DFT results

[LDA (VWN)] ScIn2GaN4 (C2/m), (010) surface, 8.0 Å film (remark: doubtful: it includes the strain energy of another functional's geometry): surface energy = 2.17 J/m2
[MACE-MPA-0 (machine-learned potential)] hexagonal N2NbTa (No. 187), (11-20) surface, 5.9-Å-thick slab: surface energy = 2.53 J/m2
[hybrid DFT (HSE06)] trigonal AlO3Si (No. 162), (10-10) surface, 16.4-Å-thick slab: surface energy = 1.45 J/m2
[DFT (r2SCAN)] rhombohedral CuGePS (No. 160), (11-20) surface, 9.3-Å-thick slab: surface energy = 0.70 J/m2
[PET-MAD-S 1.6 (machine-learned potential)] rhombohedral InNTi2 (No. 160), (11-20) surface, 4.6-Å-thick slab: surface energy = 2.02 J/m2
[HSE12] hexagonal Ge3RuSr (No. 194), (11-20) surface, 9.2-Å-thick slab (remark: doubtful: it includes the strain energy of another functional's geometry): surface energy = 1.26 J/m2
[DFT (r2SCAN)] tetragonal Fe5NiPdPt3 (No. 99), (110) surface, 5.6-Å-thick slab: surface energy = 2.20 J/m2
[DFT (PBEsol)] monoclinic Bi3Sb2Te2 (No. 12), (100) surface, 21.6-Å-thick slab: surface energy = 0.26 J/m2
[DFT (r2SCAN)] Sc3Pt4In (R-3m), (10-10) surface, 4.0 Å film: surface energy = 1.47 J/m2
[SOGGA] tetragonal CuMo2Ru (No. 99), (110) surface, 9.0-Å-thick slab (remark: doubtful: it includes the strain energy of another functional's geometry): surface energy = 2.38 J/m2
[BLYP] zircon-type yttrium chromate(V), (110) surface, 10.0-Å-thick slab (remark: doubtful: it includes the strain energy of another functional's geometry): surface energy = 0.60 J/m2
[DFT (PBEsol)] Y5InSe4 (I4/m), (001) surface, 8.7 Å film: surface energy = 0.66 J/m2
[DFT (r2SCAN)] celestine (SrSO4) (Pnma), (001) surface, 10.3 Å film: surface energy = 0.48 J/m2
[MACE-MPA-0 (machine-learned potential)] tetragonal lanthanum orthovanadate (No. 88), (001) surface, 8.9-Å-thick slab: surface energy = 0.69 J/m2
[hybrid DFT (HSE06)] CaO2 (C2/c), (010) surface, 3.5 Å film: surface energy = 0.96 J/m2
[PET-MAD-S 1.6 (machine-learned potential)] orthorhombic In2STe (No. 31), (110) surface, 9.4-Å-thick slab: surface energy = 0.31 J/m2
[DFT (PBEsol)] tetragonal AsCu4 (No. 87), (110) surface, 12.3-Å-thick slab: surface energy = 1.59 J/m2
[PET-OMAD-S (machine-learned potential)] ScTi4Ir5 (P4/mmm), (101) surface, 8.7 Å film: surface energy = 2.54 J/m2
[DFT (PBEsol)] orthorhombic LaSn (No. 63), (001) surface, 8.8-Å-thick slab: surface energy = 0.91 J/m2
[HSEsol] monoclinic Ge4Ta3Zr2 (No. 14), (010) surface, 10.4-Å-thick slab (remark: doubtful: it includes the strain energy of another functional's geometry): surface energy = 2.48 J/m2
[r2SCAN+D3(BJ)+SOC] orthorhombic GeMoSi3W (No. 63), (010) surface, 11.9-Å-thick slab: surface energy = 2.69 J/m2
[hybrid DFT (HSE06)] tetragonal Pt4Rh5 (No. 139), (001) surface, 3.8-Å-thick slab (remark: doubtful: it includes the strain energy of another functional's geometry): surface energy = 2.37 J/m2
[HSE12s] YZrGe (P4/nmm), (100) surface, 16.5 Å film (remark: doubtful: it includes the strain energy of another functional's geometry): surface energy = 1.61 J/m2
[DFT (PBEsol)] rock-salt tantalum(IV) carbide (No. 225), (001) surface, 6.7-Å-thick slab: surface energy = 1.85 J/m2 [lab value: TaC (phase not stated): mean surface energy = 1.29 J/m² (1373 K)]